TaNiPd (Pmmn) | r2SCAN | density of states within about 0.4 eV of the Fermi level 0.468 states/eV per atom
MoO2 (Pa-3) | r²SCAN+SOC | density of states within about 0.4 eV of the Fermi level 0.233 states/eV per atom | largest spin moment on one atom 1.889 μB | largest orbital moment on one atom, in size 0.062 μB
Al₁₃C₂ (#166) | BLYP | density of states within about 0.4 eV of the Fermi level 0.358 states/eV per atom
TiNb₂Ba₃O₉ (#164), at a pressure of 10 GPa | rMS-RPBEl | density of states within about 0.4 eV of the Fermi level 0.219 states/eV per atom
Ga₃Mn₂ (#83), spin-polarized, FM | AM05 | density of states within about 0.4 eV of the Fermi level 0.554 states/eV per atom | spin polarisation near the Fermi level -16.02 % | largest spin moment on one atom 2.518 μB
Ce₄Ba₃O₉ (#146) | PBEsol+SOC | density of states within about 0.4 eV of the Fermi level 1.205 states/eV per atom | largest spin moment on one atom 0.874 μB | largest orbital moment on one atom, in size 0.486 μB
In₄Mn₄Nb₃Ta₅ (#107) | PBEsol | density of states within about 0.4 eV of the Fermi level 0.724 states/eV per atom
Mo4SiGe (Pmc21) | PBEsol | density of states within about 0.4 eV of the Fermi level 0.809 states/eV per atom | shear modulus (Hill average) 59.23 GPa | Young's modulus (Hill average) 163.5 GPa | Poisson's ratio (Hill average) 0.381 | longitudinal speed of sound in a polycrystal 5.800 km/s | transverse speed of sound in a polycrystal 2.546 km/s